| Compound | System | Functional | Remark | Result |
|---|---|---|---|---|
| SrTiO3(001) (tetragonal, TiO2-terminated), bare before adsorption of 14.9 HCl per nm² | in-plane supercell area: 1.21 nm2 | r2SCAN+rVV10 | a rebuilt layer, which a real surface needn't reach; from a provisional projection | initial-state average ICOHP of the back bonds to O left unbroken, for surface Ti that gains 1 added Cl neighbours -4.60 eV; final-state average ICOHP of the unbroken back bonds to O of surface Ti atoms having 1 added Cl neighbours -4.81 eV |
| (111)-oriented bixbyite-phase Y2O3 with HBr adsorbed on its previously bare surface at an areal density of 4.6 nm⁻² | in-plane supercell area: 1.94 nm2 | r2SCAN+rVV10 | a rebuilt layer, which a real surface needn't reach; from a provisional projection | initial-state average ICOHP of the back bonds to O left unbroken, for surface Y that gains 1 added Br neighbours -3.77 eV; final-state average ICOHP of the unbroken back bonds to O of surface Y atoms having 1 added Br neighbours -3.35 eV |